{"formula": "Fe3Co3AsP2", "sg": "Pm, No. 6", "xc": "MACE-MPA-0 (machine-learned potential)", "K0 [GPa]": 187}
{"formula": "L12 Ni3Ge", "sg": "Pm-3m, No. 221", "xc": "PBE", "K0 [GPa]": 189}
{"formula": "Mg6S5Te", "sg": "P3m1", "xc": "PBEsol", "K0 [GPa]": 53}
{"formula": "Fe2CoPt2", "sg": "I4mm, No. 107", "xc": "PET-OMat-S (machine-learned potential)", "K0 [GPa]": 190}
{"formula": "TaSiC2", "sg": "P63mc", "xc": "SevenNet-0 (machine-learned potential)", "remark": "doubtful: it relaxed to a cell whose proportions differ from the given one's by over 8%", "K0 [GPa]": 187}
{"formula": "fcc palladium", "xc": "PBEsol", "K0 [GPa]": 204, "experiment": "bulk modulus 193.1 GPa (fcc, 298 K, derived from single-crystal elastic constants)"}
{"formula": "Rb4PtNiH4", "sg": "P4/mmm, No. 123", "xc": "MACE-MPA-0 (machine-learned potential)", "K0 [GPa]": 14}
{"formula": "Cu2BrI", "sg": "Pmc21", "xc": "PBE", "K0 [GPa]": 40}
{"formula": "Ta2WC3", "sg": "P-3m1", "xc": "PET-OMat-S (machine-learned potential)", "K0 [GPa]": 340}
{"formula": "beta-silicon nitride", "sg": "P63/m, No. 176", "xc": "PET-OMat-S (machine-learned potential)", "K0 [GPa]": 231, "experiment": "bulk modulus 234 GPa (β)"}
{"formula": "InAlAsSb", "sg": "Pmm2", "xc": "PBE+D4", "K0 [GPa]": 54}
{"formula": "ordered Sn0.3125Ge0.0625Si0.625", "sg": "P2, No. 3", "xc": "PET-MAD-S 1.6 (machine-learned potential)", "K0 [GPa]": 67}
{"formula": "In3As2Sb", "sg": "P3m1, No. 156", "xc": "PBEsol", "K0 [GPa]": 50}
{"formula": "Ba2AlTaO6", "sg": "Fm-3m", "case": "started as C2/m", "xc": "PBEsol", "K0 [GPa]": 176}
{"formula": "ordered CdSn0.5Ge0.5O3", "sg": "R3, No. 146", "xc": "SevenNet-0 (machine-learned potential)", "K0 [GPa]": 136}
{"formula": "Zn2SeTe", "sg": "P2", "xc": "SevenNet-l3i5 (machine-learned potential)", "K0 [GPa]": 56}
{"formula": "K6HgTe4", "sg": "P63mc, No. 186", "xc": "PET-MAD-S 1.6 (machine-learned potential)", "K0 [GPa]": 15}
{"formula": "PbTiO4", "sg": "Cmmm, No. 65", "xc": "LDA", "K0 [GPa]": 194}
{"formula": "SnPtS2Se2", "sg": "P2/m, No. 10", "xc": "PBE+D3(BJ)", "K0 [GPa]": 43}
{"formula": "LiSr4Mg", "sg": "I422, No. 97", "xc": "MACE-MPA-0 (machine-learned potential)", "K0 [GPa]": 15}
{"formula": "W6GaAl", "sg": "Pm-3", "xc": "MACE-MPA-0 (machine-learned potential)", "K0 [GPa]": 289}
{"formula": "Ge5Si7", "sg": "P3m1, No. 156", "xc": "MACE-MPA-0 (machine-learned potential)", "K0 [GPa]": 80}
{"formula": "LuYIn4Ga2", "sg": "Pmm2, No. 25", "xc": "SevenNet-0 (machine-learned potential)", "K0 [GPa]": 53}
{"formula": "GeHf5N8", "sg": "Pm, No. 6", "xc": "PBEsol", "K0 [GPa]": 132}